First-principles data

| Crystal | Case | Method | Remark | Onset of the O K-edge absorption (where the cross-section reaches 0.25 Mb) [eV] | Centroid of the O K-edge absorption (over 528 to 548 eV) [eV] | Peak energy of the O K-edge absorption (1st of 3 peaks) [eV] | Peak energy of the O K-edge absorption (2nd of 3 peaks) [eV] | Peak energy of the O K-edge absorption (3rd of 3 peaks) [eV] |
|---|---|---|---|---|---|---|---|---|
| non-crystalline InGaZnO₄ | O atom (of a hydroxyl; neighbours Ga at 2.00 Å (which has 5 O), In at 2.28 Å (5 O); H at 0.982 Å; 0.98 Å from the defect) at interstitial H (charge +1; as a hydroxyl; nearest metals Ga at 2.4 Å, In at 2.6 Å, Ga at 2.8 Å, Ga at 2.9 Å and Zn at 3.0 Å), broadened by 1 eV, energy scale aligned to the experimental peak of ZnO | r²SCAN with a full core hole | such values missed their lab check; a learned potential made the glass; includes a lasting rearrangement of the glass | 533.23 | 539.19 | 535.0 | 537.9 | 539.5 |